We ran LAK ΔSCF on r²SCAN geometries on an In atom (with a share of the trapped electrons; neighbours O at 2.12, 2.21, 2.26, 2.31 and 2.48 Å; nearest metal Ga at 2.77 Å; 2.0 Å from the defect) at an O vacancy (charge 0; the missing O was bonded to 2 In and 1 Ga; nearest metals Ga at 1.6 Å, In at 2.0 Å, In at 2.6 Å, In at 3.1 Å and In at 3.4 Å) in amorphous oxide of In and Ga in the atomic ratio 2:1 (remark: not checked against measurements; a learned potential made the glass) and found that its In 3d XPS binding energy shift vs. the mean over In atoms in the defect-free film is -0.17 eV. When an In atom (with a share of the trapped electrons; neighbours O at 2.10, 2.18, 2.21 and 2.39 Å; nearest metal In at 2.92 Å; 1.88 Å from the defect) at an O vacancy (charge 0; the missing O was bonded to 4 In; nearest metals In at 1.9 Å, In at 2.2 Å, In at 2.3 Å, In at 2.7 Å and In at 3.9 Å) in amorphous In-Ga-Zn-O (In:Ga:Zn = 4:1:1) is calculated with r²SCAN ΔSCF (remark: not checked against measurements; a learned potential made the glass), the In 3d XPS binding energy shift vs. the mean over In atoms in the defect-free film is -0.25 eV. We ran LAK ΔSCF on r²SCAN geometries on an In atom (with a share of the trapped electrons; neighbours O at 2.14, 2.15, 2.17 and 2.30 Å; nearest metal In at 3.00 Å; 1.72 Å from the defect) at an O vacancy (charge 0; the missing O was bonded to 4 In; nearest metals In at 1.7 Å, In at 2.0 Å, In at 2.5 Å, In at 2.9 Å and Zn at 3.7 Å) in amorphous In-Ga-Zn oxide (In:Ga:Zn = 10:1:1) (remark: not checked against measurements; a learned potential made the glass) and found that its In 3d XPS binding energy shift vs. the mean over In atoms in the defect-free film is -0.18 eV. When a pair made of substitutional Be on the Ga site and substitutional Te on the As site (Be_Ga–Te_As) in CuAu-I ordered InGaAs2 [P-4m2, tetragonal] (In and Ga in alternate (001) planes (the real alloy is mostly random), charge 0, atom: In with 3 As at 2.60 to 2.61 Å and 1 Te at 2.84 Å, 2.8 Å from the defect) is calculated with HSE06 ΔSCF on r²SCAN geometries (remark: such values missed their lab check, which had only other elements; one k-point can split like atoms by about 0.3 eV), the In 3d core-level binding energy shift from the defect-free crystal is 0.22 eV. When an In atom (bonded to 5 O at 2.01 to 2.15 Å; 3.8 Å from the defect's centre; 4.8 Å into the amorphous InGaZnO4 from the interface) at interstitial O (charge 0; 3.2 Å into the amorphous InGaZnO4 from the interface) in a stack of amorphous InGaZnO4 capped with amorphous SiO2 is calculated with HSE06 ΔSCF (remark: atoms' shifts narrowly missed their lab check; one small model of the interface; includes a wider rearrangement of the stack), the In 3d BE shift vs. the same atom without the defect is -0.02 eV. We ran r²SCAN ΔSCF on an In atom (with a share of the trapped electrons; neighbours O at 2.15, 2.25, 2.37 and 2.55 Å; nearest metal In at 3.16 Å; 2.63 Å from the defect) at interstitial H (charge -1; as a hydroxyl; nearest metals In at 2.6 Å, Ga at 2.6 Å, In at 2.6 Å, In at 2.6 Å and Ga at 2.9 Å) in amorphous In-Ga-Zn oxide (In:Ga:Zn = 3:2:1) (remark: not checked against measurements; a learned potential made the glass; it may ionize in a larger cell; metals trap two of the electrons, and in HSE06 such forms are almost never as stable as charge +1; without the cell's charged background, about 0.2 eV higher per unit of positive charge) and found that its In 3d XPS binding energy shift vs. the mean over In atoms in the defect-free film is -0.70 eV. When an In atom (bonded to 5 O at 2.11 to 2.20 Å; 5.0 Å from the defect's centre; 2.9 Å into the amorphous InGaZn4O7 from the interface) at an O vacancy with added 2 H (charge +4; 2.0 Å into the amorphous InGaZn4O7 from the interface) in a stack of amorphous HfO2 on amorphous InGaZn4O7 is calculated with HSE06 ΔSCF (remark: atoms' shifts narrowly missed their lab check; one small model of the interface; includes a wider rearrangement of the stack; the passivant doesn't stay bonded at the defect), the In 3d XPS peak shift toward higher binding energy from the average position inside the amorphous InGaZn4O7 before the defect is introduced is 0.93 eV. When an In atom (bonded to 5 O at 2.08 to 2.19 Å; 2.3 Å from the defect's centre; 1.3 Å into the amorphous In2O3 from the interface) at an O vacancy (charge +2; 2.6 Å into the amorphous In2O3 from the interface) in a stack of amorphous In2O3 capped with amorphous HfO2 is calculated with PBEsol ΔSCF on HSE06 geometries (remark: atoms' shifts narrowly missed their lab check; one small model of the interface; includes a wider rearrangement of the stack), the In 3d BE shift vs. the same atom without the defect is 0.50 eV, the contribution of initial-state effects to the indium 3d XPS shift compared with the same atom without the defect is 0.51 eV and the core-hole screening contribution to the In 3d shift with respect to the same atom in the absence of the defect is -0.01 eV.